the decomposition of SiH3N(CH3)2* to SiH2N(CH3)2* + H* over silicon-terminated tetragonal MoSi2(112) with preadsorbed molybdenum (19.4 atoms/nm²) (supercell area of 1.24 nm²) was studied in harmonic transition-state theory on rev-vdW-DF2 (remark: this method missed its lab check on clean surfaces' barriers; the surface itself rearranges; the layer rearranges into a lower form than its reference; the barrier may be far too high, as the top wasn't joined to the reactant; no saddle, as the path falls straight to the products; may be too fast, as any rise to the separated fragments isn't counted; further bonds break past the saddle), where its log10 of the reaction probability per collision from the gas (300 °C) equals 0.0.
Within binary-encounter-Bethe (BEB) theory on G0W0 levels//ωB97X-D3(BJ), gaseous PN (name: phosphorus mononitride) (remark: not checked against measurements) is found to have an electron-impact ionization rate coefficient (Maxwellian electrons, kT = 2 eV) of 8.3e-17 m³/s, an electron-impact ionization rate coefficient (Maxwellian electrons, kT = 3 eV) of 8.6e-16 m³/s, an electron-impact ionization rate coefficient (Maxwellian electrons, kT = 5 eV) of 6.3e-15 m³/s and an electron-impact ionization rate coefficient (Maxwellian electrons, kT = 10 eV) of 3.5e-14 m³/s.